Calculated properties

(100)-oriented Ir2Ti surface [Cmmm], 7.7 Å thick film
functional: vdW-DF
surface energy: 2.94 J/m²

MnO2 (manganese dioxide) [Pnnm], neutral V_O, 24-atom supercell
functional: BEEF-vdW
density of states within about 0.4 eV of the Fermi level: 0.274 states/eV per atom
spin polarisation near the Fermi level: -1.64 %
net spin moment of the cell: 0.171 μB
largest spin moment on one atom: 3.103 μB